TiAl (space group P4/mmm), antisite disorder, long-range order parameter 0.75, where 1 is ordered and 0 random, atoms at rest, averaged over directions
functional: r2SCAN + Kubo-Greenwood on PBEsol geometries
remark: not checked against measurements
electrical resistivity in the T → 0 limit: 133 μΩ cm

RhSi (space group Pnma), randomly placed Rh vacancies, 12.0 per 100 lattice sites, or 24% of the Rh sites, atoms at rest, averaged over directions
functional: LDA + Kubo-Greenwood on PBEsol geometries
remark: not checked against measurements; the true value may be far higher, owing to localization; the host has few or slow carriers, so it may be off severalfold
electrical resistivity in the T → 0 limit: 316 μΩ cm
residual resistivity per unit defect concentration: 26 μΩ cm per % of sites

orthorhombic TiSi2 (space group Cmcm), randomly placed interstitial O atoms, c = 6.1/100 per lattice site, no phonons, direction-averaged
functional: r2SCAN + Kubo-Greenwood on PBEsol geometries
remark: not checked against measurements
electrical resistivity in the T → 0 limit: 146 μΩ cm
residual resistivity per unit defect concentration: 24 μΩ cm per % of sites

cubic RhAl (space group Pm-3m), randomly placed interstitial N atoms, c = 11.8/100 per lattice site, no phonons, direction-averaged
functional: LDA + Kubo-Greenwood on PBEsol geometries
remark: not checked against measurements; a cell changed shape, which a film might not allow; not fully relaxed
electrical resistivity in the T → 0 limit: 195 μΩ cm
residual resistivity per unit defect concentration: 17 μΩ cm per % of sites

Rh80O20 in amorphous form, melt-quenched, frozen ions
functional: LDA + Kubo-Greenwood on PBEsol geometries
remark: the same calculation in r2SCAN missed its lab check on glasses; a learned potential made the glass
resistivity at 0 K: 92.7 μΩ cm

cubic NiSi2 (space group Fm-3m), randomly placed Ni vacancies, mean over directions with stationary atoms, defect-to-lattice-site ratio 5.8:100, or 17% of the nickel positions
functional: PBEsol + Kubo-Greenwood
remark: not checked against measurements
electrical resistivity in the T → 0 limit: 46.3 μΩ cm
residual resistivity per unit defect concentration: 8.0 μΩ cm per % of sites

Rh2Si in amorphous form, melt-quenched, frozen ions
functional: r2SCAN + Kubo-Greenwood on PBEsol geometries
remark: this method missed its lab check on glasses; a learned potential made the glass
resistivity at 0 K: 144 μΩ cm

RuAl (space group Pm-3m), randomly placed Cl atoms on Ru sites, 11.8 per 100 lattice sites, or 24% of the Ru sites, atoms at rest, averaged over directions
functional: LDA + Kubo-Greenwood on PBEsol geometries
remark: not checked against measurements; the true value may be far higher, owing to localization; the lattice partly rebuilt itself on relaxing
electrical resistivity in the T → 0 limit: 286 μΩ cm
residual resistivity per unit defect concentration: 24 μΩ cm per % of sites

amorphous Mo65C35, melt-quenched, atoms at rest
functional: PBEsol + Kubo-Greenwood
remark: the same calculation in r2SCAN missed its lab check on glasses; some light atoms bonded to each other; a learned potential made the glass
resistivity at 0 K: 135 μΩ cm

cubic TiN (space group Fm-3m), randomly placed Cl atoms on N sites, mean over directions with stationary atoms, defect-to-lattice-site ratio 2.9:100, or 6% of the nitrogen positions
functional: LDA + Kubo-Greenwood on PBEsol geometries
remark: not checked against measurements
electrical resistivity in the T → 0 limit: 30.4 μΩ cm
residual resistivity per unit defect concentration: 11 μΩ cm per % of sites

cubic Cu (space group Fm-3m), randomly placed Si atoms on Cu sites, c = 12.0/100 per lattice site, no phonons, direction-averaged
functional: r2SCAN + Kubo-Greenwood on PBEsol geometries
remark: not checked against measurements
electrical resistivity in the T → 0 limit: 28.5 μΩ cm
residual resistivity per unit defect concentration: 2.4 μΩ cm per % of sites

cubic HfN (space group Fm-3m), randomly placed Si atoms on Hf sites, mean over directions with stationary atoms, defect-to-lattice-site ratio 5.8:100, or 12% of the hafnium positions
functional: r2SCAN + Kubo-Greenwood on PBEsol geometries
remark: not checked against measurements
electrical resistivity in the T → 0 limit: 60.0 μΩ cm
residual resistivity per unit defect concentration: 10 μΩ cm per % of sites

cubic TaC (space group Fm-3m), randomly placed F atoms on C sites, mean over directions with stationary atoms, defect-to-lattice-site ratio 2.9:100, or 6% of the carbon positions
functional: LDA + Kubo-Greenwood on PBEsol geometries
remark: not checked against measurements
electrical resistivity in the T → 0 limit: 52.0 μΩ cm
residual resistivity per unit defect concentration: 18 μΩ cm per % of sites

NiAl in amorphous form, melt-quenched, frozen ions
functional: LDA + Kubo-Greenwood on PBEsol geometries
remark: the same calculation in r2SCAN missed its lab check on glasses; a learned potential made the glass
resistivity at 0 K: 86.8 μΩ cm

cubic IrAl (space group Pm-3m), randomly placed interstitial N atoms, 6.1 for every 100 sites of the host lattice, starting from the site picked by a DFT search, stationary atoms, mean over transport directions
functional: PBEsol + Kubo-Greenwood
remark: not checked against measurements; spin-orbit coupling, which is left out, would probably raise it; the interstitials may not be on their most stable site; another site could change it twofold or more; many interstitials left their starting site; a cell changed shape, which a film might not allow; not fully relaxed
electrical resistivity in the T → 0 limit: 102 μΩ cm
residual resistivity per unit defect concentration: 17 μΩ cm per % of sites

tetragonal Al3Ta (space group I4/mmm), randomly placed Al vacancies, 6.2 point defects per 100 sites of the D0₂₂ lattice, corresponding to 8% of the aluminum sites, atomic motion neglected, mean over crystal directions
functional: LDA + Kubo-Greenwood on PBEsol geometries
remark: not checked against measurements; unreliable and perhaps mostly an artifact, as the method gives even the perfect crystal a sizable resistivity; the host has few or slow carriers, so it may be off severalfold; spin-orbit coupling, which is left out, would probably raise it
electrical resistivity in the T → 0 limit: 135 μΩ cm
residual resistivity per unit defect concentration: 22 μΩ cm per % of sites

tetragonal Ru2Al3 (space group I4/mmm), antisite disorder, long-range order parameter S = 0.75, with 1 fully ordered and 0 fully disordered, static lattice, directionally averaged
functional: LDA + Kubo-Greenwood on PBEsol geometries
remark: not checked against measurements; the true value may be far higher, owing to localization; run without spin, though such a defect may be magnetic
electrical resistivity in the T → 0 limit: 282 μΩ cm

tetragonal Al3Nb (space group I4/mmm), randomly placed Al vacancies, 6.2 point defects per 100 sites of the D0₂₂ lattice, corresponding to 8% of the aluminum sites, atomic motion neglected, mean over crystal directions
functional: LDA + Kubo-Greenwood on PBEsol geometries
remark: not checked against measurements; unreliable and perhaps mostly an artifact, as the method gives even the perfect crystal a sizable resistivity; the host has few or slow carriers, so it may be off severalfold
electrical resistivity in the T → 0 limit: 155 μΩ cm
residual resistivity per unit defect concentration: 25 μΩ cm per % of sites

WC (space group P-6m2), randomly placed W vacancies, 11.8 per 100 lattice sites, or 24% of the W sites, atoms at rest, averaged over directions
functional: PBEsol + Kubo-Greenwood
remark: not checked against measurements; some light atoms bonded to each other; not fully relaxed
electrical resistivity in the T → 0 limit: 273 μΩ cm
residual resistivity per unit defect concentration: 23 μΩ cm per % of sites

orthorhombic NiSi (space group Pnma), randomly placed Ni atoms on Si sites, mean over directions with stationary atoms, defect-to-lattice-site ratio 6.2:100, or 12% of the silicon positions
functional: PBEsol + Kubo-Greenwood
remark: not checked against measurements; many defects may have changed form on relaxing; a cell changed shape, which a film might not allow; not fully relaxed
electrical resistivity in the T → 0 limit: 89.4 μΩ cm
residual resistivity per unit defect concentration: 14 μΩ cm per % of sites

tetragonal Al3Zr (space group I4/mmm), randomly placed Zr vacancies, D0_23 structure, 5.8 defects per 100 lattice sites, i.e. 23% of the Zr sublattice, static lattice, orientationally averaged
functional: LDA + Kubo-Greenwood on PBEsol geometries
remark: not checked against measurements
electrical resistivity in the T → 0 limit: 145 μΩ cm
residual resistivity per unit defect concentration: 25 μΩ cm per % of sites

Ti (space group P63/mmc), randomly placed interstitial O atoms, 6.2 per 100 lattice sites, atoms at rest, averaged over directions
functional: r2SCAN + Kubo-Greenwood on PBEsol geometries
remark: not checked against measurements; the extrapolation to zero broadening is over 20% unsure
electrical resistivity in the T → 0 limit: 57.5 μΩ cm
residual resistivity per unit defect concentration: 9.2 μΩ cm per % of sites

Al3V (space group I4/mmm), randomly placed Al atoms on V sites, D022 structure, 6.2 per 100 lattice sites, or 25% of the V sites, atoms at rest, averaged over directions
functional: LDA + Kubo-Greenwood on PBEsol geometries
remark: not checked against measurements; unreliable and perhaps mostly an artifact, as the method gives even the perfect crystal a sizable resistivity; the host has few or slow carriers, so it may be off severalfold
electrical resistivity in the T → 0 limit: 237 μΩ cm
residual resistivity per unit defect concentration: 38 μΩ cm per % of sites

tetragonal Al3Hf (space group I4/mmm), randomly placed Hf vacancies, 6.2 point defects per 100 sites of the D0₂₂ lattice, corresponding to 25% of the hafnium sites, atomic motion neglected, mean over crystal directions
functional: r2SCAN + Kubo-Greenwood on PBEsol geometries
remark: not checked against measurements
electrical resistivity in the T → 0 limit: 120 μΩ cm
residual resistivity per unit defect concentration: 19 μΩ cm per % of sites

tetragonal Re2Al (space group I4/mmm), randomly placed Re vacancies, mean over directions with stationary atoms, defect-to-lattice-site ratio 6.2:100, or 9% of the rhenium positions
functional: r2SCAN + Kubo-Greenwood on PBEsol geometries
remark: not checked against measurements
electrical resistivity in the T → 0 limit: 143 μΩ cm
residual resistivity per unit defect concentration: 23 μΩ cm per % of sites

cubic Rh (space group Fm-3m), randomly placed interstitial C atoms, c = 12.0/100 per lattice site, no phonons, direction-averaged
functional: r2SCAN + Kubo-Greenwood on PBEsol geometries
remark: not checked against measurements
electrical resistivity in the T → 0 limit: 18.0 μΩ cm
residual resistivity per unit defect concentration: 1.5 μΩ cm per % of sites

monoclinic AuAl (space group P21/m), antisite disorder, long-range order parameter S = 0.00, with 1 fully ordered and 0 fully disordered, static lattice, directionally averaged
functional: PBEsol + Kubo-Greenwood
remark: not checked against measurements; the perfect host distorts too; the lattice partly rebuilt itself on relaxing; a cell changed shape, which a film might not allow; not fully relaxed
electrical resistivity in the T → 0 limit: 88.1 μΩ cm

cubic Al (space group Fm-3m), randomly placed interstitial B atoms, c = 5.8/100 per lattice site, no phonons, direction-averaged
functional: PBEsol + Kubo-Greenwood
remark: not checked against measurements
electrical resistivity in the T → 0 limit: 14.1 μΩ cm
residual resistivity per unit defect concentration: 2.4 μΩ cm per % of sites

Mo3Al (space group Pm-3n), randomly placed Al vacancies, 12.0 per 100 lattice sites, or 48% of the Al sites, atoms at rest, averaged over directions
functional: r2SCAN + Kubo-Greenwood on PBEsol geometries
remark: not checked against measurements
electrical resistivity in the T → 0 limit: 92.8 μΩ cm
residual resistivity per unit defect concentration: 7.7 μΩ cm per % of sites

Cu80C20 in amorphous form, melt-quenched, frozen ions
functional: LDA + Kubo-Greenwood on PBEsol geometries
remark: the same calculation in r2SCAN missed its lab check on glasses; some light atoms bonded to each other; not fully relaxed; a learned potential made the glass
resistivity at 0 K: 138 μΩ cm

tetragonal CuAl2 (space group I4/mcm), randomly placed Cu atoms on Al sites, mean over directions with stationary atoms, defect-to-lattice-site ratio 6.2:100, or 9% of the aluminum positions
functional: r2SCAN + Kubo-Greenwood on PBEsol geometries
remark: not checked against measurements
electrical resistivity in the T → 0 limit: 12.0 μΩ cm
residual resistivity per unit defect concentration: 1.9 μΩ cm per % of sites

orthorhombic LuSi (space group Cmcm), randomly placed Si vacancies, mean over directions with stationary atoms, defect-to-lattice-site ratio 6.2:100, or 12% of the silicon positions
functional: PBEsol + Kubo-Greenwood
remark: not checked against measurements
electrical resistivity in the T → 0 limit: 127 μΩ cm
residual resistivity per unit defect concentration: 20 μΩ cm per % of sites